crystal, symmetry, case, theory, "d(H–Si) at the defect (64-atom host supercell, 1 k-point) [angstrom]"
diamond cubic Si, Fd-3m, "In-H pair (In_Si–H_i), defect charge 0, near-Cs geometry, strictly C1", RPBE at r²SCAN's lattice, 1.502